DFT results

formula, space group, method, result
Ca2Ag4Al3, "Cmce, orthorhombic", r²SCAN, worst-axis resistivity scaling figure of merit ρ0 × λ 22.5 ×10⁻¹⁶ Ω m²
Fe3Ni4Pd, "Pmma, orthorhombic", r²SCAN, worst-axis resistivity scaling figure of merit ρ0 × λ 15.2 ×10⁻¹⁶ Ω m²; degree of transport spin polarisation 86 %
Y3PdGa5, P-62m, r²SCAN, worst-axis resistivity scaling figure of merit ρ0 × λ 38.1 ×10⁻¹⁶ Ω m²
Mg8AuSn2, "Immm, orthorhombic", r²SCAN, worst-axis resistivity scaling figure of merit ρ0 × λ 27.0 ×10⁻¹⁶ Ω m²
Tl3Ce2CrSe6, "C2/m, monoclinic", r2SCAN+rVV10, worst-axis resistivity scaling figure of merit ρ0 × λ 634 ×10⁻¹⁶ Ω m²; degree of transport spin polarisation 100 %
Sc6CuZn3, "P21/m, monoclinic", r²SCAN, worst-axis resistivity scaling figure of merit ρ0 × λ 35.6 ×10⁻¹⁶ Ω m²
CuTaNbTe4, Pm, r²SCAN, worst-axis resistivity scaling figure of merit ρ0 × λ 83.4 ×10⁻¹⁶ Ω m²
NiPdS4, "C2/c, monoclinic", r2SCAN+rVV10, worst-axis resistivity scaling figure of merit ρ0 × λ 513 ×10⁻¹⁶ Ω m²
Y2FeNi9, "Cmmm, orthorhombic", r²SCAN, worst-axis resistivity scaling figure of merit ρ0 × λ 13.2 ×10⁻¹⁶ Ω m²; degree of transport spin polarisation 33 %
Zr4In2CP, "P-3m1, trigonal", r²SCAN, worst-axis resistivity scaling figure of merit ρ0 × λ 51.5 ×10⁻¹⁶ Ω m²
Sr3ReO6, "P21/c, monoclinic", r²SCAN, worst-axis resistivity scaling figure of merit ρ0 × λ 827 ×10⁻¹⁶ Ω m²; degree of transport spin polarisation 100 %
Sc5CoIn4, "P4/mmm, tetragonal", r²SCAN, worst-axis resistivity scaling figure of merit ρ0 × λ 38.8 ×10⁻¹⁶ Ω m²; degree of transport spin polarisation -41 %
Ni2Si3, "P63/mmc, hexagonal", r²SCAN, worst-axis resistivity scaling figure of merit ρ0 × λ 16.0 ×10⁻¹⁶ Ω m²
CuZnRhO4, "Imma, orthorhombic", r2SCAN+U, worst-axis resistivity scaling figure of merit ρ0 × λ 86.9 ×10⁻¹⁶ Ω m²; degree of transport spin polarisation 100 %
Na3Sr2PdO6, C2/m, r²SCAN, worst-axis resistivity scaling figure of merit ρ0 × λ 97.6 ×10⁻¹⁶ Ω m²; degree of transport spin polarisation -100 %
Ti4CoPd3, "P4/mmm, tetragonal", r²SCAN, worst-axis resistivity scaling figure of merit ρ0 × λ 19.5 ×10⁻¹⁶ Ω m²; degree of transport spin polarisation 18 %
Mg16Al12Sn, "Cm, monoclinic", r²SCAN, worst-axis resistivity scaling figure of merit ρ0 × λ 23.0 ×10⁻¹⁶ Ω m²
CaRuSn4, I4/mcm, r²SCAN, worst-axis resistivity scaling figure of merit ρ0 × λ 64.1 ×10⁻¹⁶ Ω m²
BaAu2Sn2, "I4/mmm, tetragonal", r²SCAN, worst-axis resistivity scaling figure of merit ρ0 × λ 16.9 ×10⁻¹⁶ Ω m²
Ag3Zn3Al2, "C2/m, monoclinic", r²SCAN, worst-axis resistivity scaling figure of merit ρ0 × λ 17.9 ×10⁻¹⁶ Ω m²
YPtCuGe2, "I-4m2, tetragonal", r²SCAN, worst-axis resistivity scaling figure of merit ρ0 × λ 17.2 ×10⁻¹⁶ Ω m²
Sc5CoRh4, P4/mmm, r²SCAN, worst-axis resistivity scaling figure of merit ρ0 × λ 53.8 ×10⁻¹⁶ Ω m²
Sc2Ga3Sn3, "Pmmm, orthorhombic", r²SCAN, worst-axis resistivity scaling figure of merit ρ0 × λ 16.4 ×10⁻¹⁶ Ω m²
CaSi3, "I4/mmm, tetragonal", r²SCAN, worst-axis resistivity scaling figure of merit ρ0 × λ 40.9 ×10⁻¹⁶ Ω m²